Simulation summary

At the r²SCAN level, α-PbO$_{2}$ shows a thermal pressure coefficient along the a axis at room temperature of 2.9 MPa/K, a thermal pressure slope ∂P$_{th}$/∂T along b at room temperature of 2.2 MPa/K and a c-axis thermal pressure coefficient at room temperature of 2.4 MPa/K. According to r²SCAN, Nb$_{5}$Ba$_{2}$O$_{9}$ in P4/mmm has a thermal pressure coefficient along the a axis at room temperature of 4.3 MPa/K, a thermal pressure slope ∂P$_{th}$/∂T along b at room temperature of 4.3 MPa/K and a c-axis thermal pressure coefficient at room temperature of 3.7 MPa/K. At the r²SCAN level, Fe$_{2}$Si in P$\bar{3}$m1 shows a thermal pressure coefficient along the a axis at room temperature of 7.3 MPa/K, a thermal pressure slope ∂P$_{th}$/∂T along b at room temperature of 7.3 MPa/K and a c-axis thermal pressure coefficient at room temperature of 7.6 MPa/K. At the r²SCAN level, AlZr$_{3}$C$_{2}$ MAX phase shows a thermal pressure coefficient along the a axis at room temperature of 3.3 MPa/K, a thermal pressure slope ∂P$_{th}$/∂T along b at room temperature of 3.3 MPa/K and a c-axis thermal pressure coefficient at room temperature of 2.5 MPa/K. According to r²SCAN, InRhCa in Pnma has a thermal pressure coefficient along the a axis at room temperature of 2.8 MPa/K, a thermal pressure slope ∂P$_{th}$/∂T along b at room temperature of 2.8 MPa/K and a c-axis thermal pressure coefficient at room temperature of 3.0 MPa/K. According to r²SCAN+rVV10, 1T-PtS2 in P-3m1 has a thermal pressure coefficient along the a axis at room temperature of 1.4 MPa/K, a thermal pressure slope ∂P$_{th}$/∂T along b at room temperature of 1.4 MPa/K and a c-axis thermal pressure coefficient at room temperature of 0.77 MPa/K. At the r²SCAN level, Rh$_{4}$YB$_{4}$ in P4$_{2}$/nmc shows a thermal pressure coefficient along the a axis at room temperature of 6.0 MPa/K, a thermal pressure slope ∂P$_{th}$/∂T along b at room temperature of 6.0 MPa/K and a c-axis thermal pressure coefficient at room temperature of 5.1 MPa/K. According to r²SCAN, ThSi2-type YSi2 in I41/amd has a thermal pressure coefficient along the a axis at room temperature of 4.7 MPa/K, a thermal pressure slope ∂P$_{th}$/∂T along b at room temperature of 4.7 MPa/K and a c-axis thermal pressure coefficient at room temperature of 2.6 MPa/K. At the r²SCAN level, alpha-AlAgO$_{2}$ shows a thermal pressure coefficient along the a axis at room temperature of 3.8 MPa/K, a thermal pressure slope ∂P$_{th}$/∂T along b at room temperature of 3.8 MPa/K and a c-axis thermal pressure coefficient at room temperature of 3.1 MPa/K. According to r²SCAN, MnP-type NiSi in Pnma has a thermal pressure coefficient along the a axis at room temperature of 5.7 MPa/K, a thermal pressure slope ∂P$_{th}$/∂T along b at room temperature of 4.1 MPa/K and a c-axis thermal pressure coefficient at room temperature of 5.0 MPa/K. According to r²SCAN, ZnTi$_{2}$N MAX phase has a thermal pressure coefficient along the a axis at room temperature of 3.4 MPa/K, a thermal pressure slope ∂P$_{th}$/∂T along b at room temperature of 3.4 MPa/K and a c-axis thermal pressure coefficient at room temperature of 4.1 MPa/K. At the r²SCAN level, FeCrP in Pnma shows a thermal pressure coefficient along the a axis at room temperature of 4.6 MPa/K, a thermal pressure slope ∂P$_{th}$/∂T along b at room temperature of 4.6 MPa/K and a c-axis thermal pressure coefficient at room temperature of 5.2 MPa/K. At the r²SCAN level, NbNiB2 in Pnma shows a thermal pressure coefficient along the a axis at room temperature of 6.0 MPa/K, a thermal pressure slope ∂P$_{th}$/∂T along b at room temperature of 4.6 MPa/K and a c-axis thermal pressure coefficient at room temperature of 5.5 MPa/K. At the r²SCAN+rVV10 level, ordered In$_{0.5}$Ga$_{0.5}$Sb in I$\bar{4}$2d shows a thermal pressure coefficient along the a axis at room temperature of 0.94 MPa/K, a thermal pressure slope ∂P$_{th}$/∂T along b at room temperature of 0.94 MPa/K and a c-axis thermal pressure coefficient at room temperature of 0.90 MPa/K. According to r²SCAN+U, LaCrO3 in R-3c has a thermal pressure coefficient along the a axis at room temperature of 3.4 MPa/K, a thermal pressure slope ∂P$_{th}$/∂T along b at room temperature of 3.4 MPa/K and a c-axis thermal pressure coefficient at room temperature of 5.8 MPa/K. At the r²SCAN level, MgCN2 in R-3m shows a thermal pressure coefficient along the a axis at room temperature of 3.1 MPa/K, a thermal pressure slope ∂P$_{th}$/∂T along b at room temperature of 3.1 MPa/K and a c-axis thermal pressure coefficient at room temperature of 2.9 MPa/K.